Calculated properties

one-shot HSE06 on r2SCAN+rVV10 orbitals and geometries gives an antipolar o-HfO$_2$ (010) film (Pbca, freestanding, 6 cation layers thick) (5 adsorbed H$_2$O per face per 50 Å² surface unit cell, indices based on a 10.0 × 5.2 × 5.0 Å unit cell) (remark: the same calculation in r2SCAN+rVV10 missed its lab check) an E$_{surf}$ (mean of both faces, relative to the crystal and free H2O at 0 K) of -0.14 J/m^2 and an integral adsorption energy per H$_2$O, starting from the uncovered film (negative for exothermic uptake) of -1.191 eV.

r2SCAN+rVV10 gives a free-standing (010) film of 6 cation layers cut from antipolar orthorhombic (Pbca) Hf0.5Zr0.5O2 (indexed on a 10.0 × 5.2 × 5.1 Å cell, Hf and Zr in alternate planes, at +3% biaxial strain, bare) (remark: not checked against measurements; it may have no barrier to the lower form; only metastable) an E$_{surf}$ (mean of both faces, relative to the equally strained crystal) of 1.78 J/m^2, an E − E$_{bulk}$(monoclinic P21/c, unstrained) of 598.7 meV per cation, an energy relative to the most stable structure found for this film of 60 meV per cation and an absolute electrostatic potential energy difference between the vacuum regions on either side of the slab of 0.41 eV.

r2SCAN on r2SCAN+rVV10 geometries gives an m-ZrO$_2$ (111) slab in vacuum (P21/c, 5 cation layers) (1 HCl adsorbed on each surface per 49 Å² cell) (remark: not checked against measurements) an E$_{surf}$ (mean of both faces, relative to the crystal and free HCl at 0 K) of 0.74 J/m^2, a formation energy relative to monoclinic P21/c bulk and gas-phase HCl at 0 K of 228.3 meV per cation and an integral adsorption energy per HCl, starting from the uncovered film (negative for exothermic uptake) of -1.851 eV.